compound & case & functional & remark & result \\
\hline
AlEt3 adsorbed on AlN(0001), with NH2 on three in four of the top Al atoms and NH3 on the rest & non-dissociative adsorption, θ = 1.00 nm⁻² & ωB97M-V//r2SCAN+rVV10 & not checked against measurements; the slab has an unscreened polarization field; counts from the monomer, though the vapour can be largely dimers & adsorption energy (negative if bound) -1.32 eV \\
AlMe2Cl adsorbed on a free sheet of graphene & non-dissociative adsorption, θ = 0.77 nm⁻² & rev-vdW-DF2//r2SCAN+rVV10 & not checked against measurements; counts from the monomer, though the vapour can be largely dimers & adsorption energy (negative if bound) -0.48 eV \\
SiH2(NEt2)2 adsorbed on Si(100)-(2×1), with one OH and one H on each dimer, and every OH on the same side of the row & non-dissociative adsorption, θ = 0.42 nm⁻² & ωB97M-V//r2SCAN+rVV10 & not checked against measurements & adsorption energy (negative if bound) -0.84 eV \\
Rh(acac)(CO)2 on Rh(111) & acac: acetylacetonate & rev-vdW-DF2 & this method missed its lab check & adsorption energy (negative if bound) -3.27 eV; formation energy (against Rh(s), CH4(g), H2O(g) and H2(g)) 6.46 eV \\